DFT results

| crystal | space group | system | method | remark | result |
|---|---|---|---|---|---|
| Ru6PtPd | Fm-3m, #225 | - | r2SCAN meta-GGA | - | formation energy from the elements 0.2 eV per atom |
| Ca2MnS3 | C2/m, #12 | external pressure of 6 GPa | DFT (PBEsol) | - | conduction-band effective mass 0.57 mₑ |
| RuGa2 | P4/mmm, #123 | - | r2SCAN meta-GGA | - | density of states within about 0.4 eV of the Fermi energy 0.362 states/eV per atom; G_Hill 73.58 GPa; VRH Young's modulus 189.0 GPa; Poisson's ratio (Voigt–Reuss–Hill average) 0.284; longitudinal wave velocity of the polycrystalline aggregate 5.537 km/s; isotropic aggregate VS 3.040 km/s |
| FePd8Cu2 | C2/m, #12 | - | r2SCAN meta-GGA | - | atomic volume 14 A^3/atom |
| ordered Cd0.2Zn0.8S0.6Se0.4 | I-4m2, #119 | - | Stillinger-Weber (force field) | without LO-TO splitting | maximum zone-center phonon frequency (no LO-TO splitting) 454 cm^-1 |
| Zr2Cr2CN3 | Imm2, #44 | - | DFT (PBEsol) | - | net magnetization 0.1 μ_B/atom |
| NaClF6 | R-3, #148 | - | PET-MAD-S 1.6+D3(BJ) (machine-learned potential) | - | second-order elastic constant C44 14.07 GPa; Poisson's ratio (Voigt–Reuss–Hill average) 0.366; longitudinal wave velocity of the polycrystalline aggregate 3.512 km/s; isotropic aggregate VS 1.617 km/s; Debye temperature (elastic) 235.7 K |
| Mn5Pd | P-3m1, #164 | at the lattice parameters of Co5Pd | HSE06 hybrid DFT | - | net magnetization 1.7 μ_B/atom |